First-principles data

[r2SCAN] SO3(310) surface (space group I-42d): surface formation energy = 0.0 J/m2
[r2SCAN] Nd3BeAlS7(11-21) surface (space group P6_3): surface formation energy = 0.6 J/m2
[r2SCAN] Ho2Rh12As7 (space group P-3), (10-10) surface: surface formation energy = 1.5 J/m2
[r2SCAN+rVV10] RhPdAuIn2(010) surface (space group Pmc2_1): surface formation energy = 1.4 J/m2
[r2SCAN+rVV10] In2WO4(112) surface (space group P2_12_12_1) (remark: perhaps lowered by a distortion): surface formation energy = 0.5 J/m2
[r2SCAN] AcF3(20-21) surface (space group P6_3/mmc): surface formation energy = 0.7 J/m2
[r2SCAN] La2Te3O12 (space group C2/c), (11-1) surface: surface formation energy = 0.6 J/m2
[r2SCAN] Ru2Ta3O10(103) surface (space group P4_2/mnm): surface formation energy = 1.3 J/m2